DFT results

crystal & space group & system & theory & remark & result \\
\hline
C14 Mg$_{2}$Lu & - & (10$\bar{1}$0) slab, 5.1 Å film & PET-OMAD-S (machine-learned potential) & - & surface energy γ 0.9 J/m^2 \\
Am1 C1 O5 Rb1 & P6$_{3}$/mmc & - & PBEsol+SOC & - & largest on-site spin moment 3.994 μ_B; max. abs. orbital moment on a single atom 1.266 μ_B \\
Ag1 Co1 Cu4 & P4mm & (110) slab, 5.5 Å film & WC & doubtful: it includes the strain energy of another functional's geometry & surface energy γ 2.0 J/m^2 \\
C3 Mo1 Y3 & Cmcm & neutral v$_{\mathrm{C}}$ (site 2 of 2), 28-atom cell & PBEsol & - & D(E) averaged from about 0.4 eV below to about 0.4 eV above E$_{F}$ 0.564 states/eV per atom \\
S4 Sn3 Te4 Ti1 & C2/m & - & r2SCAN & - & D(E) averaged from about 0.4 eV below to about 0.4 eV above E$_{F}$ 0.341 states/eV per atom \\
Al2 Mo1 Nb2 & P$\bar{1}$ & - & r2SCAN & - & volume per atom 16 Å³/atom \\
Ba3 Lu4 O9 & R32 & - & HSE06 & - & cell parameter a 6.017 Å; c 25.04 Å; volumetric mass density 7.968 g cm⁻³; mean nearest-neighbour distance 2.282 Å; average bond length from Ba to its 3 closest atoms 2.721 Å \\
rutile germania & - & Mg$_{\mathrm{Ge}}$, 1 in 8 & mBEEF & doubtful: it includes the strain energy of another functional's geometry & ΔE$_{sub}$ 1.7 eV \\
Ir2 Pt1 & I4/mmm & Ga$_{\mathrm{Pt}}$, 1 in 9 & r2SCAN & - & D(E) averaged from about 0.4 eV below to about 0.4 eV above E$_{F}$ 1.036 states/eV per atom \\
Au1 Hf1 Pd2 & P4/mmm & (110) slab, 7.3 Å film & HSE12s & - & D(E) averaged from about 0.2 eV below to about 0.2 eV above E$_{F}$ 0.376 states/eV per atom \\
Co5 Pd2 & C2/m & - & PET-OMat-S (machine-learned potential) & - & volume per atom 12 Å³/atom \\
Mo1 Nb2 Si8 W1 & Cmm2 & neutral v$_{\mathrm{Nb}}$ (site 1 of 2), 36-atom cell, from the pure elements & PBEsol & - & formation enthalpy 4.3 eV \\
B1 Co1 N1 Sc1 & P4/nmm & In$_{\mathrm{Sc}}$, 1 in 8 & HSE06 & - & ΔE$_{sub}$ 5.0 eV \\
Mg1 Sc2 Sn2 & P4/mbm & - & r2SCAN & - & cell parameter a 7.444 Å; c 4.211 Å; volumetric mass density 5.004 g cm⁻³; mean nearest-neighbour distance 2.878 Å; average bond length from Sn to its 9 closest atoms 2.995 Å \\
vacancy-ordered double perovskite potassium hexachlorotitanate & Fm$\bar{3}$m & (111) slab, 16.9 Å film & HISS & - & calculated E$_{g}$^dir 4.211 eV \\
Au1 Hf1 In1 & F$\bar{4}$3m & Ag$_{\mathrm{Au}}$, 1 in 16 & HISS & - & calculated max. energy gap near E$_{F}$ 0.557 eV; calculated gap between the highest occupied and lowest unoccupied levels 0.557 eV \\
Lu1 O12 Sb5 Te1 & P1 & - & rev-vdW-DF2 & - & volume per atom 15 Å³/atom \\
Cs1 P2 Rb1 Zn2 & P$\bar{3}$m1 & (11$\bar{2}$0) slab, 10.2 Å film & HLE16 & - & calculated E$_{g}$^dir 1.924 eV \\
CrPd3Cu3 & P63/m & (0001) surface, 6.6 Å film & HSE06 & not the ground state & calculated band gap E$_{g}$ 0.0 eV \\
C1 Si13 & Imm2 & neutral Si$_{\mathrm{i}}$, 28-atom cell, C-rich & HSE06 & doubtful: it includes the strain energy of another functional's geometry & formation enthalpy 1.9 eV \\
Al4 Mn1 Ni2 & R$\bar{3}$m & Cu$_{\mathrm{Ni}}$, 1 in 8 & r2SCAN & doubtful: it includes the strain energy of another functional's geometry & ΔE$_{sub}$ 1.1 eV \\
Co1 Fe1 Ni4 S8 & I$\bar{4}$m2 & Bi$_{\mathrm{S}}$ (next to 1 Co and 3 Ni), 1 in 16 & r2SCAN & - & ΔE$_{sub}$ 1.5 eV \\
Pb3 Se2 Te1 & P$\bar{3}$m1 & (10$\bar{1}$0) slab, 11.4 Å film & PBEsol & - & surface energy γ 0.4 J/m^2 \\
TiIn3Al4N8 & P3m1 & - & PET-OMat-S (machine-learned potential) & - & bulk elastic modulus 143 GPa \\